Simulation summary

| compound | symmetry | theory | result | measured |
|---|---|---|---|---|
| Ba11Zr5Sb6O33 | R3m | r2SCAN with independent particles and HSE06's gap | Abbe number 13.5; spread of the onset of absorption between polarisations 0.01 eV; electronic permittivity by independent particles 4.61; limiting solar efficiency of a film 500 nm thick 3.1 %; absorption coefficient at 589 nm 0.00 per μm | - |
| KSbP2S6 | P21 | r2SCAN+rVV10 with independent particles and HSE06's gap | Abbe number 11.4 | - |
| Pb4HfTiO8 | P-4b2 | r2SCAN with independent particles and HSE06's gap | Abbe number 14.4; spread of the onset of absorption between polarisations 0.12 eV; electronic permittivity by independent particles 5.10; limiting solar efficiency of a film 500 nm thick 2.1 %; absorption coefficient at 589 nm 0.00 per μm | - |
| Tl4CdNb2O8 | C2 | r2SCAN with independent particles and HSE06's gap | Abbe number 15.0; spread of the onset of absorption between polarisations 0.05 eV; electronic permittivity by independent particles 4.28; limiting solar efficiency of a film 500 nm thick 0.4 %; absorption coefficient at 589 nm 0.00 per μm | - |
| Na2Tl12TiNb6O24 | C2/m | r2SCAN with independent particles and HSE06's gap | Abbe number 14.6; spread of the onset of absorption between polarisations 0.15 eV; electronic permittivity by independent particles 4.30; limiting solar efficiency of a film 500 nm thick 1.1 %; absorption coefficient at 589 nm 0.00 per μm | - |
| MgH2Te2 | P-3m1 | r2SCAN+rVV10 with independent particles and HSE06's gap | Abbe number 12.3; spread of the onset of absorption between polarisations 0.45 eV; electronic permittivity by independent particles 5.21; limiting solar efficiency of a film 500 nm thick 3.3 %; absorption coefficient at 589 nm 0.00 per μm | - |
| Tl2BeSiS4 | C2 | r2SCAN with independent particles and HSE06's gap | Abbe number 12.7; spread of the onset of absorption between polarisations 0.17 eV; electronic permittivity by independent particles 5.66; limiting solar efficiency of a film 500 nm thick 2.7 %; absorption coefficient at 589 nm 0.00 per μm | - |
| LaTcO5 | Cmcm | r2SCAN with independent particles and HSE06's gap | Abbe number 10.2; spread of the onset of absorption between polarisations 0.07 eV; electronic permittivity by independent particles 4.57; limiting solar efficiency of a film 500 nm thick 3.0 %; absorption coefficient at 589 nm 0.00 per μm | - |
| alpha-PbO2-type SnO2 | Pbcn | r2SCAN with independent particles and G0W0's gap | Abbe number 35.6; spread of the onset of absorption between polarisations 0.49 eV; electronic permittivity by independent particles 3.71; limiting solar efficiency of a film 500 nm thick 0.5 %; absorption coefficient at 589 nm 0.00 per μm | SnO2 (rutile, P42/mnm): electronic permittivity 3.9 |
| CsIn3S5 | P21/c | r2SCAN+rVV10 with independent particles and HSE06's gap | Abbe number 14.1 | - |
| KPrS2 | R-3m | r2SCAN+rVV10 with independent particles and HSE06's gap | Abbe number 13.7; spread of the onset of absorption between polarisations 0.03 eV; electronic permittivity by independent particles 4.70; limiting solar efficiency of a film 500 nm thick 0.7 %; absorption coefficient at 589 nm 0.00 per μm | - |
| GaN5 | Cm | r2SCAN with independent particles and HSE06's gap | Abbe number 25.1; spread of the onset of absorption between polarisations 0.65 eV; electronic permittivity by independent particles 3.15; limiting solar efficiency of a film 500 nm thick 0.0 %; absorption coefficient at 589 nm 0.00 per μm | - |